{"formula": "gas-phase dissociative ionization e⁻ + Mo(NtBu)Br → Mo(NtBu)⁺ + Br + 2 e⁻", "xc": "CCSD(T)//ωB97X-D3(BJ)", "remark": "not checked against measurements; some of this molecule's thresholds have a large triples correction", "thermochemical reaction threshold ΔE(0 K) [eV]": 10.38}
{"formula": "the gas-phase dissociative electron attachment e⁻ + CrO2(NMe2)2 → CrO2(NMe2) + NMe2⁻", "xc": "r²SCAN-D4//ωB97X-D3(BJ)", "remark": "not checked against measurements; the double hybrid and the other functionals disagree", "thermochemical reaction threshold ΔE(0 K) [eV]": 2.16}
{"formula": "gas-phase dissociative ionization e⁻ + BCl3(NMe3) → BCl2(NMe3)⁺ + Cl + 2 e⁻", "xc": "CCSD(T)//ωB97X-D3(BJ)", "remark": "not checked against measurements", "thermochemical reaction threshold ΔE(0 K) [eV]": 10.11}
{"formula": "the gas-phase dissociative ionization e⁻ + LaCl2(NHtBu) → LaCl(NHtBu)⁺ + Cl + 2 e⁻", "xc": "CCSD(T)//ωB97X-D3(BJ)", "remark": "not checked against measurements", "thermochemical reaction threshold ΔE(0 K) [eV]": 10.38}
{"formula": "gas-phase dissociative ionization e⁻ + Y(SMe)3 → Y(SMe)2 + SMe⁺ (rearranged) + 2 e⁻", "xc": "CCSD(T)//ωB97X-D3(BJ)", "remark": "not checked against measurements", "thermochemical reaction threshold ΔE(0 K) [eV]": 11.75}
{"formula": "gas-phase dissociative ionization of NbF₅(thf) forming the NbF₅⁺ ion and neutral tetrahydrofuran plus 2 e⁻", "case": "thf: tetrahydrofuran", "xc": "ωB97M-V//ωB97X-D3(BJ)", "remark": "not checked against measurements", "thermochemical reaction threshold ΔE(0 K) [eV]": 14.41}
{"formula": "Co(OAc)₂⁺ + OAc + 2e⁻ channel in electron ionization of gas-phase Co(OAc)₃", "xc": "ωB97M-V//ωB97X-D3(BJ)", "remark": "not checked against measurements; far from the other functionals", "thermochemical reaction threshold ΔE(0 K) [eV]": 11.07}
{"formula": "the gas-phase ion-pair formation e⁻ + TeCl(OtBu) → Te(OtBu)⁺ + Cl⁻ + e⁻", "xc": "ωB97M-V//ωB97X-D3(BJ)", "remark": "not checked against measurements", "thermochemical reaction threshold ΔE(0 K) [eV]": 7.10}
{"formula": "gas-phase dissociative ionization e⁻ + Rh(Me-amd) → Rh⁺ + Me-amd + 2 e⁻", "case": "Me-amd: N,N'-dimethylacetamidinato", "xc": "CCSD(T)//ωB97X-D3(BJ)", "remark": "not checked against measurements; a large triples correction; a ground state's spin is unsure; spin-contaminated; an atom's spin-orbit lowering may be too small", "thermochemical reaction threshold ΔE(0 K) [eV]": 10.47}
{"formula": "gas-phase dissociative ionization e⁻ + Sb(OH)(OiPr)2 → Sb(OH)(OiPr) + OiPr⁺ (rearranged) + 2 e⁻", "xc": "ωB97M-V//ωB97X-D3(BJ)", "remark": "not checked against measurements", "thermochemical reaction threshold ΔE(0 K) [eV]": 8.93}
{"formula": "the gas-phase dissociative electron attachment e⁻ + Te(NHMe)(NEtMe) → Te(NEtMe)⁻ + NHMe", "xc": "r²SCAN-D4//ωB97X-D3(BJ)", "remark": "not checked against measurements", "thermochemical reaction threshold ΔE(0 K) [eV]": 0.17}
{"formula": "gas-phase ion-pair formation e⁻ + Zr(NHtBu)(OMe)3 → Zr(NHtBu)(OMe)2⁺ (rearranged) + OCH3⁻ + e⁻", "xc": "B2GP-PLYP-D3(BJ)//ωB97X-D3(BJ)", "remark": "not checked against measurements", "thermochemical reaction threshold ΔE(0 K) [eV]": 8.91}
{"formula": "the gas-phase dissociative electron attachment e⁻ + Zr(NMe2)3(SMe) → Zr(NMe2)3⁻ + SMe", "xc": "PBE0-D3(BJ)//ωB97X-D3(BJ)", "remark": "not checked against measurements", "thermochemical reaction threshold ΔE(0 K) [eV]": 3.70}
{"formula": "gas-phase dissociative electron attachment e⁻ + SbH(iPr)2 → SbH(iPr)⁻ + iPr", "xc": "PBE0-D3(BJ)//ωB97X-D3(BJ)", "remark": "not checked against measurements", "thermochemical reaction threshold ΔE(0 K) [eV]": 0.95}
{"formula": "gas-phase dissociative electron attachment e⁻ + YCl3(NMe3) → YCl3⁻ + NMe3", "xc": "ωB97M-V//ωB97X-D3(BJ)", "remark": "not checked against measurements", "thermochemical reaction threshold ΔE(0 K) [eV]": 0.29}
{"formula": "gas-phase CO⁺ formation via e⁻ + Cr(CO)₄(PF₃) → Cr(CO)₃(PF₃) + CO⁺ + 2e⁻", "xc": "B2GP-PLYP-D3(BJ)//ωB97X-D3(BJ)", "remark": "not checked against measurements", "thermochemical reaction threshold ΔE(0 K) [eV]": 15.96}
{"formula": "gas-phase dissociative ionization e⁻ + Mg(OiPr)2 → Mg(OiPr) + OiPr⁺ (rearranged) + 2 e⁻", "xc": "r²SCAN-D4//ωB97X-D3(BJ)", "remark": "not checked against measurements", "thermochemical reaction threshold ΔE(0 K) [eV]": 9.51}
{"formula": "the gas-phase dissociative ionization e⁻ + MgCp(CF3) → Mg(CF3)⁺ + Cp + 2 e⁻", "xc": "ωB97M-V//ωB97X-D3(BJ)", "remark": "not checked against measurements", "thermochemical reaction threshold ΔE(0 K) [eV]": 11.13}
{"formula": "the gas-phase ion-pair formation e⁻ + Co(CO)2(NO)(py) → Co(CO)2(py)⁺ + NO⁻ + e⁻", "case": "py: pyridine", "xc": "r²SCAN-D4//ωB97X-D3(BJ)", "remark": "not checked against measurements", "thermochemical reaction threshold ΔE(0 K) [eV]": 8.34}
{"formula": "the gas-phase dissociative ionization e⁻ + WF5(NiPr2) → WF4(NiPr2)⁺ + F + 2 e⁻", "xc": "r²SCAN-D4//ωB97X-D3(BJ)", "remark": "not checked against measurements", "thermochemical reaction threshold ΔE(0 K) [eV]": 11.77}
{"formula": "gas-phase dissociative electron attachment e⁻ + BMe2(SiMe3) → BMe(SiMe3)⁻ + CH3", "xc": "r²SCAN-D4//ωB97X-D3(BJ)", "remark": "not checked against measurements", "thermochemical reaction threshold ΔE(0 K) [eV]": 3.37}
{"formula": "gas-phase dissociative electron attachment e⁻ + SbH2(OSiMe3) → SbH2⁻ + OSiMe3", "xc": "ωB97M-V//ωB97X-D3(BJ)", "remark": "not checked against measurements", "thermochemical reaction threshold ΔE(0 K) [eV]": 2.06}
{"formula": "gas-phase dissociative electron attachment e⁻ + Zr(tBu)(OMe)3 → Zr(tBu)(OMe)2⁻ + OCH3", "xc": "r²SCAN-D4//ωB97X-D3(BJ)", "remark": "not checked against measurements", "thermochemical reaction threshold ΔE(0 K) [eV]": 4.69}
{"formula": "the gas-phase dissociative electron attachment e⁻ + ScEt2(OH) → ScEt(OH) + C2H5⁻", "xc": "r²SCAN-D4//ωB97X-D3(BJ)", "remark": "not checked against measurements", "thermochemical reaction threshold ΔE(0 K) [eV]": 3.07}